Calculated properties

r²SCAN+SOC predicts that Mo2RuRh3Si2 (I4mm) (remark: doubtful: the cell and its end members may not have kept one structure) has an energy of mixing ΔE_mix (reference states: MoRu2Si and MoRh2Si, both in space group P4/mmm) of -19.92 meV atom⁻¹.